DFT results

At the RPBE level, the (10-1) surface of TiMoS3 in P21/m (remark: on (10−1), nearest to S) shows a DFT-RPBE H2 dissociation barrier starting from the gas-phase molecule of 1.76 eV.

According to RPBE, ZnCuBa2(0001) surface in P6_3/mmc, #194 (remark: on (0001), next to Ba) has a DFT-RPBE H2 dissociation barrier starting from the gas-phase molecule of 0.385 eV and a RPBE energy of the H2 dissociation transition state relative to the gas-phase molecule and clean surface of 0.38 eV.

At the RPBE level, AlZn2CuS4(101) surface in I-42m, #121 (remark: on (101), next to S and Zn) shows a DFT-RPBE H2 dissociation barrier starting from the gas-phase molecule of 0.59 eV and a RPBE energy of the H2 dissociation transition state relative to the gas-phase molecule and clean surface of 0.59 eV.

According to RPBE, AlB2-type zirconium diboride(0001) surface (remark: on the Zr side of (0001), nearest to Zr) has a DFT-RPBE H2 dissociation barrier starting from the gas-phase molecule of 0.235 eV and a RPBE energy of the H2 dissociation transition state relative to the gas-phase molecule and clean surface of 0.24 eV.

At the RPBE level, Pd13Mo3(111) surface in Amm2, #38 (remark: on the MoPd3 side of (111), nearest to Mo) shows a DFT-RPBE H2 dissociation barrier starting from the gas-phase molecule of 0.03 eV.

At the RPBE level, CuPrAs2(102) surface in P4/nmm, #129 (remark: on (102), nearest to As and Pr) shows a DFT-RPBE H2 dissociation barrier starting from the gas-phase molecule of 0.72 eV, a RPBE energy of the H2 dissociation transition state relative to the gas-phase molecule and clean surface of 0.72 eV and a DFT-RPBE energy of side-by-side H2 dissociation products of 0.18 eV.

According to RPBE, zinc blende gallium antimonide(110) surface in F-43m, #216 (remark: on (110), next to Ga and Sb) has a DFT-RPBE H2 dissociation barrier starting from the gas-phase molecule of 1.20 eV, a RPBE energy of the H2 dissociation transition state relative to the gas-phase molecule and clean surface of 1.20 eV and a DFT-RPBE energy of side-by-side H2 dissociation products of 0.36 eV.

According to RPBE, Sn3Mn5(0001) surface in P6_3/mcm, #193 (remark: on (0001), next to Mn) has a DFT-RPBE H2 dissociation barrier starting from the gas-phase molecule of 0.279 eV, a RPBE energy of the H2 dissociation transition state relative to the gas-phase molecule and clean surface of 0.28 eV and a DFT-RPBE energy of side-by-side H2 dissociation products of -0.54 eV.

According to RPBE, VScGe(001) surface in I4/mmm, #139 (remark: on (001), next to Ge and Sc) has a DFT-RPBE H2 dissociation barrier starting from the gas-phase molecule of 0.829 eV and a RPBE energy of the H2 dissociation transition state relative to the gas-phase molecule and clean surface of 0.83 eV.

According to RPBE, Al3Pt2(01-11) surface in P-3m1, #164 (remark: on (01−11), next to Pt) has a DFT-RPBE H2 dissociation barrier starting from the gas-phase molecule of 0.54 eV, a RPBE energy of the H2 dissociation transition state relative to the gas-phase molecule and clean surface of 0.54 eV and a DFT-RPBE energy of side-by-side H2 dissociation products of 0.24 eV.

According to RPBE, the (103) surface of ErPd2Si2 in I4/mmm (remark: on (103), next to Er and Si) has a DFT-RPBE H2 dissociation barrier starting from the gas-phase molecule of 0.46 eV, a dissociation barrier of adsorbed H2 (RPBE) of 0.56 eV, a RPBE energy of the H2 dissociation transition state relative to the gas-phase molecule and clean surface of 0.46 eV and a DFT-RPBE energy of side-by-side H2 dissociation products of -0.59 eV.

According to RPBE, GaCoFe3(100) surface in Cm, #8 (remark: on the FeGa side of (100), next to Fe) has a DFT-RPBE H2 dissociation barrier starting from the gas-phase molecule of 0.11 eV and a RPBE energy of the H2 dissociation transition state relative to the gas-phase molecule and clean surface of 0.11 eV.

According to RPBE, Ruddlesden–Popper Ti2Sr3O7(001) surface in I4/mmm, #139 (remark: on (001), nearest to O and Sr) has a DFT-RPBE H2 dissociation barrier starting from the gas-phase molecule of 0.35 eV and a RPBE energy of the H2 dissociation transition state relative to the gas-phase molecule and clean surface of 0.35 eV.

According to RPBE, the (11-2) surface of Co3AlSi5 in C2/c (remark: on (11−2), next to Al and Co) has a DFT-RPBE H2 dissociation barrier starting from the gas-phase molecule of 0.44 eV, a RPBE energy of the H2 dissociation transition state relative to the gas-phase molecule and clean surface of 0.44 eV and a DFT-RPBE energy of side-by-side H2 dissociation products of -0.34 eV.

At the RPBE level, L12 Pd3Fe(111) surface in Pm-3m, #221 (remark: on (111), next to Pd) shows a DFT-RPBE H2 dissociation barrier starting from the gas-phase molecule of 0.31 eV, a RPBE energy of the H2 dissociation transition state relative to the gas-phase molecule and clean surface of 0.31 eV and a DFT-RPBE energy of side-by-side H2 dissociation products of -0.52 eV.

At the the study of a molecule's splitting in DFT (RPBE, on a path from the gas that only a learned potential relaxed) level, cubic dititanium carbide(100) surface (remark: on (100)) shows a DFT-RPBE H2 dissociation barrier starting from the gas-phase molecule of 0.00 eV.

According to RPBE, Ti2SiC MAX phase(10-10) surface (remark: on (10−10), next to Si and Ti) has a DFT-RPBE H2 dissociation barrier starting from the gas-phase molecule of 0.56 eV, a dissociation barrier of adsorbed H2 (RPBE) of 0.71 eV, a RPBE energy of the H2 dissociation transition state relative to the gas-phase molecule and clean surface of 0.56 eV and a DFT-RPBE energy of side-by-side H2 dissociation products of 0.17 eV.

At the RPBE level, NiMoP2(0001) surface in P6_3/mmc, #194 (remark: on (0001), with the saddle 0.17 eV below the gas) shows a DFT-RPBE H2 dissociation barrier starting from the gas-phase molecule of 0.00 eV.

At the RPBE level, Ti5Sb3(010) surface in Pnma, #62 (remark: on (010), next to Ti) shows a DFT-RPBE H2 dissociation barrier starting from the gas-phase molecule of 0.04 eV, a RPBE energy of the H2 dissociation transition state relative to the gas-phase molecule and clean surface of 0.04 eV and a DFT-RPBE energy of side-by-side H2 dissociation products of -0.44 eV.

At the RPBE level, the (001) surface of Ti2Mn4Al3 in I4/mmm (remark: on (001), next to Al) shows a DFT-RPBE H2 dissociation barrier starting from the gas-phase molecule of 1.02 eV and a RPBE energy of the H2 dissociation transition state relative to the gas-phase molecule and clean surface of 1.02 eV.

According to RPBE, the (20-1) surface of Sc6CN2 in C2/m (remark: on (20−1), nearest to Sc) has a DFT-RPBE H2 dissociation barrier starting from the gas-phase molecule of 0.23 eV and a RPBE energy of the H2 dissociation transition state relative to the gas-phase molecule and clean surface of 0.23 eV.

At the RPBE level, Hf4BN3(100) surface in Pm-3m, #221 (remark: on the Hf2BN side of (100), next to B and Hf) shows a DFT-RPBE H2 dissociation barrier starting from the gas-phase molecule of 0.45 eV, a RPBE energy of the H2 dissociation transition state relative to the gas-phase molecule and clean surface of 0.45 eV and a DFT-RPBE energy of side-by-side H2 dissociation products of 0.23 eV.

At the RPBE level, the (10-3) surface of Ni9O10 in P-1 (remark: on (10−3), next to Ni and O) shows a DFT-RPBE H2 dissociation barrier starting from the gas-phase molecule of 0.58 eV, a RPBE energy of the H2 dissociation transition state relative to the gas-phase molecule and clean surface of 0.58 eV and a DFT-RPBE energy of side-by-side H2 dissociation products of -0.11 eV.

At the RPBE level, NiDyGe2(131) surface in Cmcm, #63 (remark: on (131), next to Ni) shows a DFT-RPBE H2 dissociation barrier starting from the gas-phase molecule of 0.25 eV, a dissociation barrier of adsorbed H2 (RPBE) of 0.36 eV and a RPBE energy of the H2 dissociation transition state relative to the gas-phase molecule and clean surface of 0.25 eV.